Calculated properties

Within BEEF-vdW, a neutral vacancy on the In sublattice (site 3 of 7) in In7PAs4Sb2 (space group R3m) (42-atom simulation cell) (remark: doubtful) is found to have a net spin moment of the cell of 0.014 μB and a largest spin moment on one atom of 0.001 μB.